Computed values

With DFT-HSE06, we obtain for wz-AlN:Sr,Sn with 12.5% Sr and 12.5% Sn as percentages of all cation sites (zero stress, single Al36Sr6Sn6N48 SQS, monodomain state) (remark: the same calculation in r2SCAN+rVV10 missed its lab check) a piezo coefficient d33 of 5.6 pm/V, a piezo coefficient d31 of -2.6 pm/V, a piezo coefficient d15 of -4.3 pm/V and a film piezoelectric modulus d33,f under substrate clamping, along c of 3.81 pm/V.